According to DFT-r2SCAN, L12-ordered Pt3Ni (applied [110]–[001] shear of +6.75%) has an average nearest-neighbor distance of 2.659 angstrom, a shortest Pt nearest-neighbour distance of 2.659 angstrom and a maximum first-shell Pt–neighbour separation r_max of 2.789 angstrom.
At the DFT-PBEsol level, Au5InF8 (I-4) (on the lattice of Ag5InF8) shows an average nearest-neighbor distance of 2.214 angstrom and a mean distance between the Au site and its first-shell neighbors of 2.692 angstrom.
According to DFT-r2SCAN, InBr2I (P63/mmc) (on the lattice of GaBr2I) has an average nearest-neighbor distance of 2.807 angstrom and an average nearest-neighbor distance at the 6-coordinate In site of 3.150 angstrom.
According to DFT-r2SCAN, Heusler NbCo2Al (Fm-3m) (applied [001]–[110] shear of +4.5%) has an average nearest-neighbor distance of 2.512 angstrom, a shortest Al nearest-neighbour distance of 2.508 angstrom and a maximum first-shell Al–neighbour separation r_max of 2.632 angstrom.